GGA-PBEsol run on Al2V2O7 (C2/c) finished: formation energy per atom = -2.64 eV/atom
HSE run on ordered RbCl0.8I0.2 (C2/m) finished: formation energy per atom = -1.97 eV/atom
r2SCAN+rVV10 run on NiCu2Zn3 (P-3m1) finished: formation energy per atom = -0.15 eV/atom
HSE run on La2PdAs (Cmcm) (remark: doubtful: it includes the strain energy of another functional's geometry) finished: formation energy per atom = -1.34 eV/atom
r²SCAN run on W2Si3Ge (Amm2) finished: formation energy per atom = 0.12 eV/atom
MACE-MPA-0+D3(BJ) (machine-learned potential) run on In3Ga5P4As4 (Cm) finished: formation energy per atom = -0.27 eV/atom
DFT-LDA run on AuCu6In2 (C2/m) finished: formation energy per atom = 0.01 eV/atom
r2SCAN+D3(BJ) run on SnVPtS6 (Cm) finished: formation energy per atom = -0.67 eV/atom
DFT-LDA run on Na2LiRhH6 (Fm-3m) (remark: doubtful: it includes the strain energy of another functional's geometry) finished: formation energy per atom = -0.49 eV/atom
PET-OMat-S+D3(BJ) (machine-learned potential) run on AuGaTe2 (I-42d) finished: formation energy per atom = -0.16 eV/atom
PET-OMAD-S+D3(BJ) (machine-learned potential) run on Al3BNP3 (Cm) finished: formation energy per atom = -0.42 eV/atom
MS-B86bl run on Y3ZnGa2 (P-3m1) (remark: doubtful: it includes the strain energy of another functional's geometry) finished: formation energy per atom = -0.57 eV/atom